[r²SCAN] orthorhombic In9Mo2Nb (space group Fmmm, #69): average bond length from Nb to its 12 closest atoms = 3.083 angstrom
[r²SCAN] orthorhombic B4NbZr (space group Pmmm, #47), 1/1 SL: average bond length from Nb to its 12 closest atoms = 2.487 angstrom
[r²SCAN] orthorhombic ordered Ta0.5Nb0.5Ni3 (space group Cmmm, #65): average bond length from Nb to its 12 closest atoms = 2.574 angstrom
[r²SCAN] Ti2NbAl9 (space group Fmmm): average bond length from Nb to its 12 closest atoms = 2.822 angstrom